| crystal | space group | case | theory | remark | result |
|---|---|---|---|---|---|
| Nb2TaCN2 | I4mm | on the lattice of Nb2VCN2 | r²SCAN | - | mean nearest-neighbor separation 2.124 Å; average Ta-site bond length (6 nearest neighbors) 2.175 Å |
| CaCl2 (calcium chloride) | - | 2D slab, under an in-plane biaxial strain of +1.2% | r²SCAN | - | mean nearest-neighbor separation 2.764 Å; distance between the outermost atomic planes 2.764 Å; shortest Ca–X distance (X in the first shell) 2.764 Å; maximum first-shell Ca–neighbour separation r_max 2.764 Å |
| Ti2Fe3Ga | P63/mmc | in the Zr2Fe3Ga lattice | PBE | doubtful | mean nearest-neighbor separation 2.600 Å; average Ti-site bond length (16 nearest neighbors) 2.968 Å |
| Zn5S3Se2 | R3m | +4.5% shear, axes [0001] and [1-100] | PBEsol | - | mean nearest-neighbor separation 2.342 Å; shortest Se–X distance (X in the first shell) 2.396 Å; maximum first-shell Se–neighbour separation r_max 2.442 Å |